crystal & symmetry & system & method & lowest q = 0 optical phonon frequency ν_opt (minus sign if imaginary) [1/cm] \\
\hline
GeH3Cl & Cmc21 & at 4 GPa & HSE06+D3 & 67.43 \\